Simulation summary

Compound & Symmetry & Theory & net magnetization [μ_B/atom] \\
\hline
BaThZr$_5$Pb & Cmcm, #63 & PBEsol & 0.00 \\